DFT results

| Crystal | System | Functional | Remark | Result |
|---|---|---|---|---|
| pristine W(110) | methoxo(methyl)bis(methylcyclopentadienyl)hafnium adsorbed on a full inhibitor layer of butylphosphonic acid (bound by BuPO3H2 → PC4H10O3* + ½ H2; 5.4 per nm²), less one molecule per cell,, supercell area of 1.48 nm² | transition-state theory on r2SCAN+rVV10 | not checked against measurements; the reference layer relaxed to a lower form; with estimated vibrations | log10 of the rate constant of molecular desorption in s⁻¹ (150 °C) 12.4 |
| zinc and zirconium co-doped AlN, rocksalt phase, at 16.7% and 16.7% of the cation sites, respectively | no applied stress, one SQS realization with cell contents Al<sub>32</sub>Zn<sub>8</sub>Zr<sub>8</sub>N<sub>48</sub> | r2SCAN+rVV10 | - | volume per cation site 18.67 Å³ |